DFT results

| Compound | Case | Method | Remark | Result |
|---|---|---|---|---|
| bare a-Al2O3 surface | surface Al atom (bonded to 3 O, and to C and Zn of the adsorbate; level with the adsorbate-free surface's top heavy atom) beside intact adsorbed ZnEt2, coverage 0.90 per nm² | HSE06 ΔSCF on r²SCAN+rVV10 geometries | its lab check passed, but had no case like this; one small patch, and a learned potential made the glass; its calibration, in a metal, may not carry over; at best metastable, as a reacted form is lower; a bond of the surface opens | binding energy E_b of the aluminum 2p3/2 level with respect to the vacuum level of the surface without adsorbates (calibrated to one measured line) 78.72 eV |
| OH-terminated amorphous InGaZnO4 (6.9 OH nm⁻²) | Al atom (in C3H7AlO; bonded to O, and to 3 O of the surface) of the adsorbed product of the step O-H* + O-AlMe(OiPr)* → (O)2Al(OiPr)* + CH4 (earlier: AlMe2(OiPr) monomer binds at O-H and loses Me as CH4), coverage 0.86 per nm² | r²SCAN ΔSCF on r²SCAN+rVV10 geometries | its lab check passed, but had no case like this; one small patch, and a learned potential made the glass; the surface is metastable, as it has a lower form; its calibration, in a metal, may not carry over; the product may have lower forms | binding energy E_b of the aluminum 2p3/2 level with respect to the vacuum level of the surface without adsorbates (calibrated to one measured line) 78.99 eV |
| bare Al(111) surface | surface Al atom (bonded to 6 Al, and to W of the adsorbate; level with the adsorbate-free surface's top heavy atom) beside the adsorbed product of the step WCl4* → WCl3* + Cl* (earlier: WCl5 dissociates at its bond to Cl), coverage 0.91 per nm² | r²SCAN ΔSCF on r²SCAN+rVV10 geometries | its lab check passed, but had no case like this; the product may have lower forms | E_B(Al 2p3/2) (E_F = 0, calibrated to one experimental line) 72.39 eV; Al 2p3/2 CLS relative to the substrate component -0.26 eV; initial-state part of BE(Al 2p3/2) − BE(substrate Al 2p3/2) -0.30 eV; final-state relaxation term in BE(Al 2p3/2) − BE(substrate Al 2p3/2) 0.04 eV |
| amorphous SiO2 with 4.1 OH per nm² | Al atom (in C4H10AlO; bonded to O and C, and to 2 O of the surface) of the adsorbed product of the step O-H* + AlMe2(OiPr) → O-AlMe(OiPr)* + CH4, coverage 0.69 per nm² | PBEsol ΔSCF on r²SCAN+rVV10 geometries | its lab check passed, but had no case like this; one small patch, and a learned potential made the glass; the surface is metastable, as it has a lower form; its calibration, in a metal, may not carry over; the product may have lower forms | binding energy E_b of the aluminum 2p3/2 level with respect to the vacuum level of the surface without adsorbates (calibrated to one measured line) 79.49 eV |
| OH-terminated amorphous Ta2O5 (4.7 OH nm⁻²) | Al atom (in C4H10Al; bonded to 2 C, and to 2 O of the surface) of the adsorbed product of the step O-H* + AlEt3 → O-AlEt2* + C2H6, coverage 0.79 per nm² | r²SCAN ΔSCF on r²SCAN+rVV10 geometries | its lab check passed, but had no case like this; one small patch, and a learned potential made the glass; the surface is metastable, as it has a lower form; its calibration, in a metal, may not carry over; the product may have lower forms | binding energy E_b of the aluminum 2p3/2 level with respect to the vacuum level of the surface without adsorbates (calibrated to one measured line) 77.03 eV |
| OH-terminated amorphous HfO2 (6.7 OH nm⁻²) | Al atom (in CH4AlO; bonded to O and C, and to 2 O of the surface) of the adsorbed product of the step O-AlMe2* + H2O → O-AlMe(OH)* + CH4 (earlier: AlMe3 monomer binds at O-H and loses Me as CH4), coverage 0.84 per nm² | r²SCAN ΔSCF on r²SCAN+rVV10 geometries | its lab check passed, but had no case like this; one small patch, and a learned potential made the glass; its calibration, in a metal, may not carry over; the product may have lower forms | binding energy E_b of the aluminum 2p3/2 level with respect to the vacuum level of the surface without adsorbates (calibrated to one measured line) 78.29 eV |
| bare Pd(111) | Al atom (in C2H5Al; bonded to C, and to 3 Pd of the surface) of reacted AlEt3 (split into C2H5Al (on Pd) and 2 × C2H5 (on Pd)), coverage 0.95 per nm² | PBEsol ΔSCF on r²SCAN+rVV10 geometries | its lab check passed, but had no case like this; its calibration, in a metal, may not carry over; other products may be lower | E_B(Al 2p3/2) (E_F = 0, calibrated to one experimental line) 72.30 eV |
| clean AlN(10-10) | surface Al atom (bonded to 3 N, and to O of the adsorbate; level with the adsorbate-free surface's top heavy atom; one of 5 alike) beside reacted W(CO)6 (split into C6O5W (on Al and N) and O (on Al)), coverage 1.08 per nm² | HSE06 ΔSCF on r²SCAN+rVV10 geometries | its lab check passed, but had no case like this; its calibration, in a metal, may not carry over; other products may be lower | binding energy E_b of the aluminum 2p3/2 level with respect to the vacuum level of the surface without adsorbates (calibrated to one measured line) 78.03 eV |